Computed values

Compound & System & Theory & Al-Cl distance of the newly formed bond in the product [angstrom] \\
\hline
hydroxyl-terminated α-Al2O3(0001) with 15.3 bridging OH groups per nm² & etch step *Al + *OH + HCl(g) → *Al-Cl + H2O(g) (HCl turning OH into H2O), simulation cell with a 1.37 nm² cross-section parallel to the surface & r²SCAN+rVV10 & 2.43 \\